First-principles data

Task: estimate the DFT (r2SCAN) result for La<sub>2</sub>Hf<sub>2</sub>O<sub>7</sub> [P2<sub>1</sub>, monoclinic] (constrained to the La<sub>2</sub>Ti<sub>2</sub>O<sub>7</sub> lattice) (remark: without LO-TO splitting).
Answer: highest zone-center phonon 866 cm⁻¹
In the lab, unstrained La2Hf2O7 (pyrochlore, Fd-3m) shows a highest zone-centre phonon of 755 cm⁻¹ (powder, highest Raman-active mode, F2g, Raman spectroscopy).

Task: estimate the PET-OMat-S+D3(BJ) (machine-learned potential) result for SnTiBr<sub>6</sub> [C2/m, monoclinic] (remark: without LO-TO splitting).
Answer: highest zone-center phonon 239 cm⁻¹